First-principles data

Within PET-MAD-S 1.6 (machine-learned potential), Ta3NbO10 [#38] (under 1.5 GPa) is found to have a V/N of 16.9 Å^3/atom.
CuAu-ordered GaInP2 [#115] was studied in PBEsol, where its V/N equals 22.6 Å^3/atom.
CdPbP2 [P-4m2] (at 2 GPa) was studied in PET-OMAD-S (machine-learned potential), where its V/N equals 25.6 Å^3/atom.
Within PBEsol, NbMoRu2 [#123] (biaxial ε∥ = +1.5%, (100) plane) is found to have a V/N of 15.2 Å^3/atom.
Within SevenNet-l3i5 (machine-learned potential), Mg2Ti3O8 [#186] (ε_[0001] = -1.5%, uniaxial) is found to have a V/N of 11.1 Å^3/atom.
Within PET-MAD-S 1.6 (machine-learned potential), In2GaAlN4 [#121] is found to have a V/N of 13.1 Å^3/atom.
CdZn3STe3 [Pmm2] was studied in PET-MAD-S 1.6 (machine-learned potential), where its V/N equals 27.5 Å^3/atom.
Sr2AlTaO6 [#12] was studied in MACE-MPA-0 (machine-learned potential), where its V/N equals 12.1 Å^3/atom.
Pb4SnS4Te [#160] (ε_[010] = +4.5%, uniaxial) was studied in PBEsol, where its V/N equals 27.0 Å^3/atom.
rock-salt HfC [#225] was studied in PBE, where its V/N equals 12.6 Å^3/atom.
SrPb2Si2 [P-3m1] was studied in SCAN, where its V/N equals 29.0 Å^3/atom.
Within r2SCAN, Cu2GaAlO4 [#164] is found to have a V/N of 10.4 Å^3/atom.